Relaxed structures from a DFT study of these cases:
- rock-salt SrO with 4 Ba for Sr in 16 formula units; one quasi-random cell, stress-free
- rock-salt BaO; stress-free

They can include metastable forms, forms that only their symmetry keeps from distorting, and reference structures, such as a clean host or a free molecule. Many lattices were held, and may come from another functional. Learned potentials proposed many of the starting structures, and made any amorphous part.

A crystal, started in the rock salt structure (4 Ba, 16 O and 12 Sr atoms), relaxed in PBEsol with the lattice free:
32
Lattice="5.2137 5.2178 5.2281 5.2146 5.21 -5.2213 -5.2288 5.2252 -5.2203" pbc="T T T"
Ba -0.009 7.866 -7.793
Ba 2.616 10.496 -7.793
O -2.516 5.273 -5.193
Sr 0.025 5.256 -5.176
O 2.547 5.267 -5.192
Ba 5.195 5.274 -5.207
Sr 2.604 7.861 -5.173
O 5.218 7.94 -5.19
O 2.601 10.488 -5.189
O -0.002 7.885 -5.125
Sr -0.002 2.68 -2.598
O 2.533 2.741 -2.585
O 0.059 5.272 -2.582
Sr 2.58 5.283 -2.566
O 2.6 7.815 -2.582
Sr -0.009 7.865 -2.593
Sr 5.212 7.892 -2.564
O 7.822 7.94 -2.581
O 5.288 10.416 -2.579
Ba 2.596 10.482 -2.586
Sr 7.821 10.471 -2.592
O 5.125 5.353 -2.494
Sr 2.611 2.714 0.048
Sr 0.026 5.261 0.014
O 2.605 5.27 0.033
Sr 5.187 5.283 0.046
O -0.002 7.808 -0.046
Sr 2.639 7.828 0.014
O 5.218 7.879 0.034
Sr 7.789 7.892 0.014
O 5.141 5.268 2.573
O 2.676 7.804 2.644

A crystal, started in the rock salt structure (4 Ba, 16 O and 12 Sr atoms), relaxed in r2SCAN+rVV10 with the lattice free:
32
Lattice="5.2327 5.2374 5.2482 5.2338 5.2287 -5.2406 -5.2495 5.2455 -5.2395" pbc="T T T"
Ba -0.01 7.895 -7.821
Ba 2.625 10.535 -7.821
O -2.523 5.294 -5.212
Sr 0.026 5.275 -5.195
O 2.552 5.286 -5.211
Ba 5.215 5.293 -5.226
Sr 2.613 7.89 -5.191
O 5.236 7.973 -5.209
O 2.608 10.527 -5.208
O -0.004 7.915 -5.14
Sr -0.002 2.691 -2.608
O 2.539 2.755 -2.594
O 0.061 5.292 -2.592
Sr 2.588 5.303 -2.575
O 2.609 7.841 -2.591
Sr -0.01 7.895 -2.603
Sr 5.231 7.922 -2.573
O 7.85 7.972 -2.59
Ba 2.605 10.522 -2.595
O 5.311 10.452 -2.588
Sr 7.85 10.509 -2.601
O 5.139 5.377 -2.499
Sr 2.621 2.726 0.048
Sr 0.026 5.281 0.014
O 2.614 5.29 0.033
Sr 5.205 5.303 0.047
O -0.005 7.834 -0.05
Sr 2.65 7.857 0.014
O 5.237 7.909 0.035
Sr 7.817 7.921 0.014
O 5.157 5.287 2.579
O 2.689 7.829 2.655

A crystal, started in the rock salt structure (4 Ba, 16 O and 12 Sr atoms), relaxed in LDA with the lattice free:
32
Lattice="5.1574 5.1622 5.1729 5.1587 5.1534 -5.1654 -5.1745 5.1705 -5.1641" pbc="T T T"
Ba -0.011 7.782 -7.71
Ba 2.582 10.382 -7.71
O -2.482 5.218 -5.138
Sr 0.025 5.2 -5.121
O 2.52 5.21 -5.136
Ba 5.142 5.216 -5.15
O -0.002 7.802 -5.069
Sr 2.576 7.776 -5.117
O 5.162 7.856 -5.134
O 2.575 10.376 -5.133
Sr -0.003 2.652 -2.57
O 2.502 2.715 -2.557
O 0.057 5.217 -2.554
O 2.57 7.73 -2.554
Sr -0.011 7.781 -2.565
O 7.737 7.856 -2.553
O 5.232 10.303 -2.55
Ba 2.565 10.372 -2.557
Sr 7.737 10.358 -2.563
Sr 2.55 5.227 -2.538
O 5.062 5.301 -2.462
Sr 5.155 7.809 -2.536
Sr 2.584 2.686 0.047
Sr 0.024 5.205 0.014
O 2.577 5.213 0.033
Sr 5.131 5.226 0.047
O -0.003 7.722 -0.049
Sr 2.611 7.744 0.014
O 5.163 7.795 0.035
Sr 7.705 7.807 0.013
O 5.081 5.212 2.544
O 2.649 7.717 2.616
